First-principles data

Within r2SCAN+rVV10 shifted to the HSE06 gap, K4Y3ScSe8 (R-3m) is found to have a computed onset energy in excess of the band gap Eg of 0.53 eV, a direct absorption onset at α = 10 μm⁻¹ of 3.51 eV, a 589 nm absorption coefficient due to k-conserving transitions of 0.00 per μm and a maximum theoretical PV efficiency for a 0.5-micrometer-thick absorber (direct absorption only) of 4.0 %. Within r²SCAN, CaSc2TiO6 (R3) is found to have an incompressibility of 172 GPa. Within r²SCAN, Hf6RuSb2 (P-62m) is found to have a mean Hf Bader volume of 17.4 Å3, a mean Ru Bader volume of 25.6 Å3 and a mean Sb Bader volume of 29.4 Å3. Within r²SCAN, Mg2Rh2In (Immm) is found to have a formation energy of -0.4 eV/atom. alpha-PtI4 was studied in r2SCAN+rVV10, where its electron effective mass along the b axis equals 2.4 m₀, its electron mass parallel to the c-axis equals 2.4 m₀ and its electron effective mass along [100] equals 5.7 m₀. La4IrIn3 (P4/mmm) was studied in r²SCAN, where its width of the photon-energy range with hyperbolic dispersion equals 0.00 eV and its avg. Im ε_inter for λ from 800 to 2500 nm equals 36. Within r2SCAN+rVV10, C16H21N3 (Cc) is found to have a computed lowest direct bandgap of 3.27 eV. Within r²SCAN, La6Ir3Au2 (C2/m) (remark: metallic, and in good metals electrons carry most of the heat) is found to have a Pugh ratio (K/G) of 2.26, a longitudinal wave velocity of 2.99 km s⁻¹, a transverse sound velocity of 1.58 km s⁻¹, a mean sound speed of 1.76 km s⁻¹, a Debye characteristic temperature of 168 K and a minimum phonon thermal conductivity of 0.35 W/m·K.